r2SCAN+rVV10 run on K2PdC2 (21-30) (space group P-3m1) finished: surface energy = 0.45 J/m²
r2SCAN run on NaCo4O8 (0001) (space group R-3m) (remark: may be polar) finished: surface energy = 0.47 J/m²
r2SCAN+D4 run on Ge3TeSe2 (space group P3m1), (10-12) surface finished: surface energy = 0.31 J/m²
r2SCAN run on FeRh4Si2 (001) (space group Pnma) finished: surface energy = 2.09 J/m²
r2SCAN+rVV10 run on Hg2InBi5 (11-2) (space group Cm) finished: surface energy = 0.41 J/m²
r2SCAN run on Tl3AsSe3 (space group R3m), (01-12) surface finished: surface energy = 0.16 J/m²
r2SCAN+rVV10 run on CsTeSe3 (001) (space group P21/c) finished: surface energy = 0.27 J/m²
r2SCAN run on Sn2Nb2O7 (11-1) (space group C2/m) finished: surface energy = 0.28 J/m²
r2SCAN+rVV10 run on Na3InBi2 (110) (space group P21/c) finished: surface energy = 0.43 J/m²
r2SCAN run on La5CuAg4 (105) (space group P4/mmm) finished: surface energy = 0.85 J/m²
r2SCAN+rVV10 run on Rb3Bi2I6Cl3 (01-12) (space group P-3m1) (remark: perhaps lowered by a distortion) finished: surface energy = 0.15 J/m²
r2SCAN+rVV10 run on ErCu4Ag (111) (space group F-43m) finished: surface energy = 1.82 J/m²
r2SCAN run on pyrochlore Lu2Ti2O7 (110) (space group Fd-3m) finished: surface energy = 1.34 J/m²
r2SCAN run on ZrCu2Zn (space group Fm-3m), (221) surface finished: surface energy = 1.97 J/m²
r2SCAN run on La2MgPd2 (310) (space group P4/mbm) finished: surface energy = 0.97 J/m²
r2SCAN run on Mg2Pd2Ga (101) (space group Immm) finished: surface energy = 1.15 J/m²
r2SCAN run on Nb4CuSi (space group P4/mcc), (100) surface finished: surface energy = 2.46 J/m²
r2SCAN run on ErZr2Fe9 (space group R-3m), (10-14) surface finished: surface energy = 2.36 J/m²
r2SCAN+rVV10 run on Sc3Ir5Si2 (110) (space group P4/mbm) finished: surface energy = 2.31 J/m²
r2SCAN run on YPt2Sn (20-23) (space group P63/mmc) finished: surface energy = 1.36 J/m²
r2SCAN run on NbAu3 (201) (space group Pmmn) finished: surface energy = 1.20 J/m²
r2SCAN+rVV10 run on NdGaSi (space group I41md), (105) surface finished: surface energy = 1.30 J/m²
r2SCAN run on A15 Ti3Pd (221) finished: surface energy = 2.12 J/m²
r2SCAN run on Zr8C2N3 (101) (space group C2/m) finished: surface energy = 2.10 J/m²